DFT results

CoPtNi in P3m1, (11-20) surface, 6.5 Å film / GGA-PBEsol / calculated bandgap 0.0 eV
CdSb-type ZnSb, (010) surface, 11.7 Å thick film / HSE06@PBE / calculated bandgap 0.8 eV [observed: bulk ZnSb (Pbca): band gap 0.56 eV]